Within DFT (LDA), a neutral W-on-Ru antisite (site 2 of 2) in Ru6VW in P-6m2 (24 atoms per supercell) is found to have a density of states within about 0.4 eV of the Fermi energy of 1.005 states/eV per atom. Within MACE-MPA-0 (machine-learned potential), Co2GeLaScSi in Imm2 (remark: doubtful: it relaxed to a cell whose proportions differ from the given one's by over 8%) is found to have a formation energy from the elements of -0.65 eV/atom.